monoclinic As2 Se3 (space group #12) by GLLB-SC → m_h* (harmonic average over directions) 0.283 m_e
cubic ordered Ba₀.₂₅Sr₀.₇₅Cl₂ (space group #221) by DFT-PBEsol → m_h* (harmonic average over directions) 1.041 m_e, shear modulus (VRH average) 14.10 GPa, aggregate Young's modulus Y (VRH) 37.53 GPa, largest normal-mode wavenumber at the simulation cell's Brillouin-zone center 207.7 cm⁻¹, formation energy referenced to the Fm-3m phases of SrCl₂ and BaCl₂ 5.461 meV/atom, Poisson's ratio (Hill) 0.331
Sr4Hf3ZrO12 (space group P4/m) by DFT-r2SCAN (remark: doubtful) → m_h* (harmonic average over directions) 2.507 m_e
BiSbTe3 (space group C2/m), sheet, 1 layer by r2SCAN+D3(BJ) (remark: doubtful) → m_h* (harmonic average over directions) 0.261 m_e
In2Al2SiO8 (space group C2/m) by DFT-PBE → m_h* (harmonic average over directions) 2.926 m_e
monoclinic ordered K₀.₅Na₀.₅HS (space group #6) by DFT-r2SCAN → m_h* (harmonic average over directions) 1.018 m_e
YGaO3 (space group R3c) by DFT-PBEsol → m_h* (harmonic average over directions) 2.747 m_e
tetragonal Si5 Sn1 (space group #119) by DFT-PBE (remark: doubtful: the gap is so narrow that the bands may be inverted) → m_h* (harmonic average over directions) 0.189 m_e
In3Ga3As2P4 (space group Cm) by DFT-PBE → m_h* (harmonic average over directions) 0.118 m_e
monoclinic Al3 Ga2 In1 P6 (space group #8) by rev-vdW-DF2 → m_h* (harmonic average over directions) 0.269 m_e
monoclinic Ca1 Cd1 I4 (space group #10), two-dimensional crystal, 2-layer by PBE+D3(BJ) (remark: doubtful) → m_h* (harmonic average over directions) 0.827 m_e
Sc2GaAl3N6 (space group C2/m) by WC → m_h* (harmonic average over directions) 0.515 m_e
tetragonal Ca1 F8 Mg1 Sr2 (space group #139) by DFT-PBE → m_h* (harmonic average over directions) 2.286 m_e
trigonal P2 Pd3 S8 (space group #164), two-dimensional crystal, 1L by DFT-r2SCAN (remark: doubtful) → m_h* (harmonic average over directions) 1.107 m_e
MoO₃-II (space group #11), two-dimensional crystal, 2-layer by vdW-DF2 → m_h* (harmonic average over directions) 1.260 m_e
Mg4Cd4S4Te3Se (space group Imm2) by DFT-PBEsol → m_h* (harmonic average over directions) 0.354 m_e, formation energy referenced to the Pmm2 phases of MgCdSSe and MgCdSTe 5.318 meV/atom